Calculated properties

When P_S in free-standing monolayer 2H-MoS2 under 4% biaxial tensile strain is calculated with HSE06 (remark: such sites, shapes and spins missed their lab check), the net spin moment (charge +1) is 0.0 μB, the distance from the P atom to its nearest neighbour, Mo (charge +1) is 2.40 Å, the net spin moment (charge 0) is 1 μB, the distance from the P atom to its nearest neighbour, Mo (charge 0) is 2.40 Å, the Bader charge of the P atom (charge 0) is -0.41 e and the net spin moment (charge -1) is 0.0 μB. We ran HSE06 on the (Ge_Al + Zr_Al) complex in α-Al2O3 (charge +1, spin 1/2, about C3 symmetry, nucleus: Al with 6 O at 1.82 to 2.06 Å, 2.92 Å from the atom with the most spin, mean of 3 alike) (remark: this charge is never the stable one) and found that its quadrupole coupling eQVzz/h of ²⁷Al is -3.84 MHz, its field-gradient asymmetry η is 0.88, its net spin on the atom (in its Voronoi cell) is -0.001 electrons and its net p spin on the atom (in its PAW sphere) is -0.001 electrons. When Si-Si oxidation in SiH(SiH3)(OH)-SiH3 (Si cluster model) by aqueous H2O2 + HF (3 additional explicit water molecules, 1 M preassociated etchant, single-step oxidation) is calculated with DLPNO-CCSD(T)/CBS//B3LYP-D4 plus ωB97M-V/SMD solvation (remark: this method missed its lab check; the change with temperature is unreliable), the log10 of the Eyring rate per bond in s⁻¹ (80 °C, 1 mol/L of preassociated etchant) is -3.2. We ran rev-vdW-DF2//r2SCAN+rVV10 on the removal of one surface atom as SiS(g) on initially bare NiSi(010), in the setting Pnma, whose b is the shortest axis, after adsorbing 3.5 S per nm² (1.13 nm² cell) (remark: not checked against measurements; a rebuilt layer, which a real surface needn't reach; an upper bound; the starting surface has a lower form) and found that its removal energy (at the easiest site found, with any ligands taken from the surface) is 4.60 eV. When a Ga atom (neighbours O at 1.89, 1.95, 1.95 and 2.03 Å; H at 1.62 Å; nearest metal Ga at 2.76 Å; 1.62 Å from the defect) at an O vacancy holding two H (charge 0; as two H on metals; the missing O was bonded to 2 Ga and 2 Zn; nearest metals Ga at 2.2 Å, Ga at 2.4 Å, Zn at 2.5 Å, Zn at 2.6 Å and Ga at 3.6 Å) in amorphous gallium-zinc oxide (2:1 Ga:Zn) is calculated with LAK ΔSCF on r2SCAN geometries (remark: not checked against measurements; a learned potential made the glass), the core-level Ga 2p binding-energy shift (relative to its element's mean in the defect-free film) is -0.65 eV. When a C atom (in C6H8N, which has no bond to the surface; bonded to H and 2 C; one of 5 alike) of reacted aniline (turned into C6H8N (with H from the slab, with no bond to the surface)) on GaN(0001) with 75% OH and 25% H2O on the top-layer Ga sites (adsorbate coverage of 0.95 per nm²) is calculated with PBEsol ΔSCF on r2SCAN+rVV10 geometries (remark: its lab check passed, but had no case like this; the slab has an unscreened polarization field; the surface is metastable, as it has a lower form; the slab's own field lowers the top's lines by roughly 0.2 eV against the substrate's; other products may be lower), the core-level C 1s binding energy (from the vacuum level of the adsorbate-free surface, calibrated to one measured line) is 290.22 eV. We ran PBEsol on the band of the umbrella of CH3 bonded to three Ru (one mode per cell) at the reacting site before the step Me* → CH2* + H* (earlier: Me is adsorbed alone) on clean Ru(0001) (computational cell 1.0 nm² in area) (remark: not checked against measurements) and found that its infrared intensity (per cell, field normal to the surface) is 25 km/mol. We ran HSE06 on Ir_Si in diamond cubic Si (space group No. 227) (net magnetization 1 μB (q = 0), 0 μB (q = -1)) (remark: such values missed their lab check) and found that its emission width at 0 K (hole capture at charge -1) is 0.11 eV. We ran PBEsol on HSE06 geometries on Al on Mg's site next to Sc on Mg's site in MgO (space group Fm-3m) (charge +1, spin 1/2, about C2v symmetry, nucleus: Mg with 6 O at 2.08 to 2.35 Å, 2.99 Å from the atom with the most spin, mean of 2 alike) and found that its quadrupole coupling eQVzz/h of ²⁵Mg is 5.64 MHz and its net spin on the atom (in its Voronoi cell) is 0.024 electrons. We ran ωB97M-V/SMD//B3LYP-D4 on cleavage of the Si–C bond in Si(OH)3-CH3, a molecular model of low-k organosilicate glass, by aqueous HF (6 additional explicit H₂O, etchant at 1 mol L⁻¹, alternative pathway (associative) rather than the lowest found) (remark: this method missed its lab check) and found that its Gibbs energy barrier at 25 °C (largest rise from the reactants or any minimum reached first) is 167.2 kJ/mol. When Br trapped at a vacancy of N in ZrN (space group Fm-3m) is calculated with r2SCAN+rVV10 on rescaled r2SCAN geometries (remark: not checked against measurements; the small cell strains the interstitial, raising its energy), the log10 of the vacancies per host atom needed to trap half of the Br (100 °C) is -80.4, the log10 of the vacancies per host atom needed to trap half of the Br (400 °C) is -44.3 and the log10 of the vacancies per host atom needed to trap half of the Br (800 °C) is -27.6. When Pt diffusion via vacancies in NbN (space group No. 187) (N-site substitutional–vacancy pair, vacancy also on the N site) is calculated with PBEsol on r2SCAN geometries (remark: not checked against measurements; activation energies built on it missed their lab check), the migration barrier (within the (001) plane) is 3.41 eV, the upper bound on the migration barrier (in all three dimensions) is 4.15 eV and the top of the highest hop in which the guest moves (above the lowest guest-vacancy pair) is 1.29 eV. We ran r2SCAN on a near-interface V_O–N complex for a-Al2O3 on ZnO(11-20) (at a depth of 0.5 Å in the ZnO from interface 1) (remark: one site in one model; a metastable level in HSE06; the same calculation in HSE06 missed its lab check) and found that its transition level above valence band of ZnO (0/-1) is 0.27 eV. When a β-Si3N4(10-10) slab with 3.0 HBr adsorbed per nm² of its initially bare face (periodic surface cell, 1.32 nm² in area) is calculated with r2SCAN+rVV10 (remark: a rebuilt layer, which a real surface needn't reach; from a provisional projection), the mean ICOHP of the intact back bonds to Si before the modification (surface N bonded to 1 H of the added atoms) is -10.63 eV and the mean ICOHP of the intact back bonds to Si after the modification (surface N bonded to 1 H of the added atoms) is -8.54 eV. When the aqueous cleavage of the Si-N bond of SiF3-N(SiH3)2 (a cluster model of silicon nitride) by acetic acid (3 further explicit waters, etchant at 1 mol/L, associative path) is calculated with PBE0-D3(BJ)/SMD//B3LYP-D4 (remark: this method missed its lab check; no saddle was found, so a constrained structure stands in for it), the Gibbs energy of the first transition state relative to the separated reactants (Si-O forms, 25 °C) is 35.3 kJ/mol. When N on O's site next to a vacancy of In in bixbyite In2O3 (space group Ia-3) (charge 0, spin 1, on the In site with 6 O at a mean 2.19 Å, about C1 symmetry, nucleus: In with 5 O at 2.10 to 2.20 Å and 1 N at 2.54 Å, 2.54 Å from the atom with the most spin) is calculated with PBEsol on HSE06 geometries (remark: the isotropic part lacks core polarization), the isotropic ¹¹⁵In hyperfine coupling a is 92.7 MHz and the axial ¹¹⁵In hyperfine coupling b (A∥ = a + 2b) is 9.94 MHz. We ran LAK on r2SCAN geometries on an In atom (bonded to 6 O; 3.97 Å from the defect) at interstitial H (charge +1; as a hydroxyl; nearest metals In at 2.6 Å, In at 2.7 Å, In at 2.7 Å, In at 3.0 Å and In at 3.1 Å) in non-crystalline In–Ga–Zn oxide with [In]:[Ga]:[Zn] = 4:1:1 (remark: such values missed their lab check, which had only other elements; a learned potential made the glass) and found that its quadrupole coupling C_Q of ¹¹⁵In is 227 MHz. When an O atom (bonded to 4 In; 2.95 Å from the defect) at an O vacancy (charge +2; the missing O was bonded to 2 In, 1 Ga and 1 Zn; nearest metals Zn at 2.3 Å, In at 2.5 Å, In at 2.7 Å, Ga at 2.9 Å and In at 3.1 Å) in non-crystalline In–Ga–Zn oxide with [In]:[Ga]:[Zn] = 3:1:1 is calculated with r2SCAN (remark: such values missed their lab check; a learned potential made the glass), the quadrupole coupling C_Q of ¹⁷O is 1.82 MHz and the field-gradient asymmetry η is 0.56. When the etch step H(g) → H (on the site's neighbour Si), with the surface's Si-Si parted (the first reaction of H• near the Ge-Si back bond of (*Ge)(*Si)(*SiH)GeH) on Si0.5Ge0.5(100)-(2×1):H (one H per dimer atom) (near the site: one Si that starts bonded to Si at 2.34, Si at 2.36, Si at 2.39 and Ge at 2.40 Å, 1.22 nm² cell) is calculated with HSE06-D3(BJ)//r2SCAN+rVV10 (remark: not checked against measurements; one random arrangement of the alloy), the reaction energy (from the separated reactants to the product) is -0.95 eV. When the gas-phase reaction of NiCl2 with SiHCl3 giving the oxidative-addition product NiH(SiCl3)Cl2 is calculated with transition-state theory with Eckart tunneling on ωB97M-V//ωB97X-D3(BJ) (remark: this method missed its lab check on rates; in ωB97M-V at 300 °C it's limited by the product's own Gibbs energy, so only an upper bound; a species has a lower, rearranged form; a species has a lower isomer; part of the path wasn't followed, so the barrier may be higher; needs a change of spin, so may be far slower; a far lower saddle may exist; may be far slower at low pressure; a species is a high-lying quintet, not what would really form), the log10 of the reaction probability per collision (100 °C, triplet path, high-pressure limit) is -51.5, the log10 of the reaction probability per collision (200 °C, triplet path, high-pressure limit) is -41.1, the log10 of the reaction probability per collision (300 °C, triplet path, high-pressure limit) is -34.4 and the log10 of the reaction probability per collision (400 °C, triplet path, high-pressure limit) is -29.6. We ran PBEsol on migration of Al atoms through the bulk molybdenum lattice (remark: the same calculation in r2SCAN missed its lab check) and found that its migration barrier of the pair of substitutional Al and a vacancy on Mo sites is 1.38 eV. When a C atom (in C4H11N2Sb; bonded to 3 H and N; C-N 1.45 Å) of the adsorbed product of the step O-Sb(NMe2)2* + H → O-Sb(NMe2)(NMeCH2)* + H2 (earlier: Sb(NMe2)3 binds at O-H and loses NMe2 as HNMe2) on α-cristobalite SiO2(101) surface with 4.9 single silanol groups per nm² (adsorbate coverage of 0.61 per nm²) is calculated with PBEsol ΔSCF on r2SCAN+rVV10 geometries (remark: its lab check passed, but had no case like this; the product may have lower forms; less sure, as electrons probably drifted into a level that the hole pulls down), the core-level C 1s binding energy (from the vacuum level of the adsorbate-free surface, calibrated to one measured line) is 291.95 eV. When an N atom (in C9H24N3Zr; bonded to 2 C and Zr; N-C 1.45 Å, N-Zr 2.03 Å; one of 2 alike) of the adsorbed product of the step O-H* + Zr(NEtMe)4 → O-Zr(NEtMe)3* + HNEtMe on amorphous Ta2O5 with 4.7 OH groups/nm² (adsorbate coverage of 0.79 per nm²) is calculated with r2SCAN+rVV10 (remark: one small patch, and a learned potential made the glass; the surface is metastable, as it has a lower form; the product may have lower forms), the height above the adsorbate-free surface's top heavy atom is 0.9 Å. We ran r2SCAN with HSE06 band edges on Hf_Al in Al8SbAs7 (space group No. 216) (ordered alloy, 16e, As×4 at 2.48 Å on average, atoms exchanged with elemental reservoirs) (remark: not checked against measurements) and found that its formation energy with Fermi level in mid gap is 0.66 eV and its most stable charge with Fermi level in mid gap is 1 e. When the reaction Rh(EtCp)(chd)* + H* → Rh(chd)* + EtCpH* on Rh(100) (EtCpH: 1-ethylcyclopentadiene, chd: 1,3-cyclohexadiene) is calculated with harmonic transition-state theory on RPBE//rev-vdW-DF2 (remark: the path may rise further; only an estimate, as no saddle converged), the log10 of the forward rate constant in s⁻¹ (200 °C, per site at unit coverages) is 11.3, the log10 of the forward rate constant in s⁻¹ (300 °C, per site at unit coverages) is 11.6, the log10 of the forward rate constant in s⁻¹ (400 °C, per site at unit coverages) is 11.9 and the log10 of the backward rate constant in s⁻¹ (300 °C, per site at unit coverages) is 3.2. We ran r2SCAN+rVV10 on Zn_5 on single-layer MoTe2 (lowest-energy flat-lying configuration) and found that its shortest Zn-Zn distance within the cluster is 2.53 Å, its shortest distance to a surface Te atom is 3.07 Å, its net Bader charge on the cluster is 0.26 e, its net Hirshfeld spin moment on the cluster is 0.0 μB and its adhesion energy against the free cluster frozen in this shape (positive if bound) is 1.84 eV. We ran PBEsol on r2SCAN geometries on one impact of a neutral 25 eV Ne atom on HfO2(-111) (monoclinic, clean surface) (0 K slab, normal-incidence trajectory whose line lies 0.80 Å from O 1.2 Å under the top and 1.59 Å from Hf 1.2 Å under the top) (remark: not checked against measurements; one trajectory, not a mean) and found that its lasting energy change (of the relaxed slab holding the Ne and whatever left it, at rest, over the untouched slab and the free projectile) is 2.34 eV. When Au_Li in LiNbO3-type LiTaO3 is calculated with DD-RSH-CAM (remark: spin-orbit coupling matters here, and is left out; less sure for a partly filled d or f shell; a charge may not be stable), the transition level above valence band (+4/+3) is 2.27 eV, the transition level below conduction band (+4/+3) is 4.27 eV, the transition level above valence band (+3/+2) is 2.40 eV and the transition level below conduction band (+3/+2) is 4.14 eV. We ran B3LYP-D4/C-PCM with no outer waters on [In(C5H7O2)2(H2O)2]⁺(aq) (octahedral, singlet, ligand bound by 4 carbonyl O; ligand, in any protonation state: acetylacetonate) and found that its highest harmonic wavenumber is 3806 cm-1. When the RuO2(110)-supported Pt_2 cluster (bare support) (lowest total energy among the structures sampled, no cluster-surface reaction) is calculated with PBEsol (remark: the same calculation in r2SCAN+rVV10 missed its lab check; the program warned about an electronic state; the slab's magnetism may be an artefact), the binding energy per atom against free atoms (positive if bound) is 4.51 eV. When an extra Pt atom in hydrogenated amorphous silicon nitride (SiN:H) with 20% H (mean over cells' lowest sites) is calculated with HSE06 on r2SCAN geometries (remark: not checked against measurements; the glass is a bond-switching model; charge or spin leaves the guest in some cells; this method may prefer other sites), the transition level above valence band (+2/0) is 1.05 eV. When Zn-site In at the 30° Se-core Shockley partial in ZnSe (space group No. 216) (Burgers vector 1/6⟨112⟩, line direction ⟨110⟩, glide plane (111), lowest-energy core found, one defect per 16.0 Å of line) is calculated with dielectric-dependent r2SCAN hybrid on r2SCAN geometries (remark: the same calculation in r2SCAN missed its lab check in Si; includes the potential of a charged line, which depends on the cell), the binding energy to the dislocation (positive if they attract, charge +1) is 0.90 eV.